DFT results

gas-phase reaction [ZnH(NEtMe)]2 → 2 ZnH(NEtMe) by r²SCAN-D4//PBE0-D3(BJ) (remark: not checked against measurements) => ΔH_diss(298 K) 139.1 kJ/mol
gas-phase reaction [Ga(NMe2)3]2 → 2 Ga(NMe2)3 by ωB97M-V//PBE0-D3(BJ) (remark: not checked against measurements) => ΔH_diss(298 K) 164.9 kJ/mol, reaction free energy at 298 K and 1 bar 100 kJ/mol, reaction free energy at 500 K and 1 bar 56 kJ/mol, reaction free energy at 700 K and 1 bar 15 kJ/mol
gas-phase reaction [Y(SH)3]2 → 2 Y(SH)3 by PBE0-D3(BJ) (remark: not checked against measurements) => ΔH_diss(298 K) 273.5 kJ/mol, reaction entropy at a temperature of 298 K and a pressure of 1 bar 207 J/(mol K)
gas-phase reaction [Cu(NEtMe)]2 → 2 Cu(NEtMe) by CCSD(T)//PBE0-D3(BJ) (remark: not checked against measurements) => ΔH_diss(298 K) 275.7 kJ/mol
gas-phase reaction [PbCl2]2 → 2 PbCl2 by ωB97M-V//PBE0-D3(BJ) (remark: not checked against measurements) => ΔH_diss(298 K) 128.8 kJ/mol, reaction free energy at 298 K and 1 bar 78 kJ/mol, reaction free energy at 500 K and 1 bar 41 kJ/mol, reaction free energy at 700 K and 1 bar 4 kJ/mol
gas-phase reaction [GaMeCl2]2 → 2 GaMeCl2 by ωB97M-V//PBE0-D3(BJ) => ΔH_diss(298 K) 101.0 kJ/mol, reaction free energy at 298 K and 1 bar 46 kJ/mol, reaction free energy at 500 K and 1 bar 7 kJ/mol, reaction free energy at 700 K and 1 bar -32 kJ/mol
gas-phase reaction [In(OiPr)3]2 → 2 In(OiPr)3 by ωB97M(2)//PBE0-D3(BJ) (remark: not checked against measurements) => ΔH_diss(298 K) 230.3 kJ/mol
gas-phase reaction [AlFCl2]2 → 2 AlFCl2 by CCSD(T)//PBE0-D3(BJ) => ΔH_diss(298 K) 191.4 kJ/mol
gas-phase reaction [HfH4]2 → 2 HfH4 by ωB97M-V//PBE0-D3(BJ) (remark: not checked against measurements) => ΔH_diss(298 K) 153.2 kJ/mol, reaction free energy at 298 K and 1 bar 115 kJ/mol, reaction free energy at 500 K and 1 bar 89 kJ/mol, reaction free energy at 700 K and 1 bar 64 kJ/mol
gas-phase reaction [La(SMe)3]2 → 2 La(SMe)3 by ωB97M(2)//PBE0-D3(BJ) (remark: not checked against measurements) => ΔH_diss(298 K) 292.1 kJ/mol
gas-phase reaction [BH2(OtBu)]2 → 2 BH2(OtBu) by r²SCAN-D4//PBE0-D3(BJ) (remark: not checked against measurements) => ΔH_diss(298 K) 49.6 kJ/mol
the gas-phase reaction [BH2Br]2 → 2 BH2Br by PBE0-D3(BJ) (remark: not checked against measurements) => ΔH_diss(298 K) 115.4 kJ/mol, reaction entropy at a temperature of 298 K and a pressure of 1 bar 170 J/(mol K)
gas-phase reaction Ta3F15 → 3 TaF5 by optB88-vdW//PBE0-D3(BJ) (remark: not checked against measurements) => dissociation enthalpy ΔH_diss at 298 K 182.5 kJ/mol
gas-phase reaction [BH2Et]2 → 2 BH2Et by ωB97M-V//PBE0-D3(BJ) (remark: not checked against measurements) => ΔH_diss(298 K) 130.3 kJ/mol, reaction free energy at 298 K and 1 bar 71 kJ/mol, reaction free energy at 500 K and 1 bar 30 kJ/mol, reaction free energy at 700 K and 1 bar -12 kJ/mol
gas-phase reaction [In(nPr)3]2 → 2 In(nPr)3 by r²SCAN-D4//PBE0-D3(BJ) (remark: the dimer is a loose pair) => ΔH_diss(298 K) 31.9 kJ/mol
gas-phase reaction [CuF]2 → 2 CuF by PBE0-D3(BJ) (remark: not checked against measurements) => ΔH_diss(298 K) 176.1 kJ/mol, reaction entropy at a temperature of 298 K and a pressure of 1 bar 126 J/(mol K)